First-principles data

- reaction Rh(EtCp)(CO)* → Rh(CO)* + (EtCp)* on Rh(111): harmonic transition-state theory on RPBE//rev-vdW-DF2 (remark: DFT didn't follow the whole path) log10 of the forward rate constant in s⁻¹ at 200 °C 4.6, log10 of the forward rate constant in s⁻¹ at 300 °C 6.1, log10 of the forward rate constant in s⁻¹ at 400 °C 7.1, log10 of the reverse rate coefficient in s⁻¹ per surface site at 300 °C, for unit coverages of the reacting species 10.3
- dissociation of adsorbed Al(N(CH3)2) into adsorbed Al and adsorbed N(CH3)2 on the Al-terminated Al3Ti(110) surface: harmonic transition-state theory on rev-vdW-DF2 (remark: this method missed its lab check on barriers) log10 of the forward rate constant in s⁻¹ at 200 °C 6.7, log10 of the forward rate constant in s⁻¹ at 300 °C 7.9, log10 of the forward rate constant in s⁻¹ at 400 °C 8.8, log10 of the reverse rate coefficient in s⁻¹ per surface site at 300 °C, for unit coverages of the reacting species 6.4
- reaction SiCl3N(CH3)2* → N(CH3)2* + SiCl3* on Ni-terminated δ-Ni2Si(100) (axes b < a < c): harmonic transition-state theory on r²SCAN+rVV10//rev-vdW-DF2 (remark: the same calculation in rev-vdW-DF2 missed its lab check on barriers; DFT didn't follow the whole path) log10 of the forward rate constant in s⁻¹ at 200 °C 2.9, log10 of the forward rate constant in s⁻¹ at 300 °C 4.6, log10 of the forward rate constant in s⁻¹ at 400 °C 5.8, log10 of the reverse rate coefficient in s⁻¹ per surface site at 300 °C, for unit coverages of the reacting species 0.2, common logarithm of the reaction probability per molecule striking the surface from the gas at 300 °C -0.2
- the reaction cyclo[C(CC)CCCHCHCH]* → CCHCHCHC(C)CC* on Mo(321): harmonic transition-state theory on RPBE//rev-vdW-DF2 log10 of the forward rate constant in s⁻¹ at 200 °C 4.9, log10 of the forward rate constant in s⁻¹ at 300 °C 6.4, log10 of the forward rate constant in s⁻¹ at 400 °C 7.5, log10(k_−1/s⁻¹), reverse step, T = 300 °C 7.4
- reaction Ru(dmpd)* + H* → Ru* + Hdmpd* on Ru(10-15), Hdmpd: 2,4-dimethyl-1,3-pentadiene, dmpd: 2,4-dimethylpentadienyl: harmonic transition-state theory on RPBE//rev-vdW-DF2 (remark: the saddle is only one stage's, and another may be higher; DFT didn't follow the whole path) log10 k_fwd (s⁻¹ per site, unit coverages) at 200 °C -2.5, log10 k_fwd (s⁻¹ per site, unit coverages) at 300 °C 0.1, log10 k_fwd (s⁻¹ per site, unit coverages) at 400 °C 2.0, log10 of the reverse rate coefficient in s⁻¹ per surface site at 300 °C, for unit coverages of the reacting species 2.6
- NH_ads → H_ads + N_ads on Al3Sc(111), Al/Sc-terminated: harmonic transition-state theory on rev-vdW-DF2 (remark: this method missed its lab check on barriers) log10 of the forward rate constant in s⁻¹ at 200 °C -3.6, log10 of the forward rate constant in s⁻¹ at 300 °C -0.6, log10 of the forward rate constant in s⁻¹ at 400 °C 1.4, log10 of the reverse rate coefficient in s⁻¹ per surface site at 300 °C, for unit coverages of the reacting species 2.0
- reaction cyclo[C(CCH3)CCHCHCH]* → cyclo[CCCHCHCH]* + CH3C* on Si-terminated CoSi2(111): harmonic transition-state theory on optB88-vdW//rev-vdW-DF2 (remark: the same calculation in rev-vdW-DF2 missed its lab check on barriers) log10 of the forward rate constant in s⁻¹ at 200 °C 0.5, log10 of the forward rate constant in s⁻¹ at 300 °C 2.8, log10 of the forward rate constant in s⁻¹ at 400 °C 4.4, log10 of the reverse rate coefficient in s⁻¹ per surface site at 300 °C, for unit coverages of the reacting species 8.9
- the reaction Mo(NH2)(Cp)* + H* → Mo(NH2)* + CpH* on Mo/N-terminated β-Mo2N(001): harmonic transition-state theory on RPBE//rev-vdW-DF2 (remark: only an estimate, as no saddle converged) log10 k_fwd (s⁻¹ per site, unit coverages) at 200 °C -14.5, log10 k_fwd (s⁻¹ per site, unit coverages) at 300 °C -9.8, log10 k_fwd (s⁻¹ per site, unit coverages) at 400 °C -6.4, log10 of the reverse rate coefficient in s⁻¹ per surface site at 300 °C, for unit coverages of the reacting species 1.3
- CH3F* → CH3* + F* on the Si-terminated C54-TiSi2(111) surface: harmonic transition-state theory on r²SCAN+rVV10//rev-vdW-DF2 (remark: the same calculation in rev-vdW-DF2 missed its lab check on barriers) log10 of the forward rate constant in s⁻¹ at 200 °C 3.4, log10 of the forward rate constant in s⁻¹ at 300 °C 5.0, log10 of the forward rate constant in s⁻¹ at 400 °C 6.1, log10 of the reverse rate coefficient in s⁻¹ per surface site at 300 °C, for unit coverages of the reacting species -10.3, common logarithm of the reaction probability per molecule striking the surface from the gas at 300 °C -7.4
- I transfer from adsorbed SiCl2I to the Mo/Si-terminated tetragonal MoSi2(110) surface to give SiCl2* and I*: harmonic transition-state theory on RPBE//rev-vdW-DF2 log10 of the forward rate constant in s⁻¹ at 200 °C 13.0, log10 of the forward rate constant in s⁻¹ at 300 °C 13.1, log10 of the forward rate constant in s⁻¹ at 400 °C 13.1, log10 of the reverse rate coefficient in s⁻¹ per surface site at 300 °C, for unit coverages of the reacting species 11.6
- the reaction SiH2N(C(CH3)(NCH(CH3)2))(CH(CH3)2)* → SiHN(C(CH3)(NCH(CH3)2))(CH(CH3)2)* + H* on Co(0001): harmonic transition-state theory on RPBE//rev-vdW-DF2 (remark: the barrier may be far too high, as the path may not begin at the reactant's lowest pose) log10 of the forward rate constant in s⁻¹ at 200 °C 0.9, log10 of the forward rate constant in s⁻¹ at 300 °C 2.9, log10 of the forward rate constant in s⁻¹ at 400 °C 4.4, log10 of the reverse rate coefficient in s⁻¹ per surface site at 300 °C, for unit coverages of the reacting species -2.5
- the reaction AlH3(N(CH3)3)* → AlH3* + N(CH3)3* on Al/Ni-terminated NiAl(110): harmonic transition-state theory on RPBE//rev-vdW-DF2 (remark: only an estimate, as no saddle converged) log10 of the forward rate constant in s⁻¹ at 200 °C 8.3, log10 of the forward rate constant in s⁻¹ at 300 °C 9.4, log10 of the forward rate constant in s⁻¹ at 400 °C 10.2, log10 of the reverse rate coefficient in s⁻¹ per surface site at 300 °C, for unit coverages of the reacting species 12.8, common logarithm of the reaction probability per molecule striking the surface from the gas at 300 °C 0.0